Calculated properties

| Formula | Space group | System | Functional | Surface energy [J/m2] |
|---|---|---|---|---|
| Y6P5Se | C2/m | (131) surface, ending in Y6P5Se over Y6P5Se | r²SCAN | 0.79 |
| Na6MnO4 | P63mc | (11-20) surface, ending in Na (out of NaO) over O (out of NaO) and Na | r2SCAN+U | 0.56 |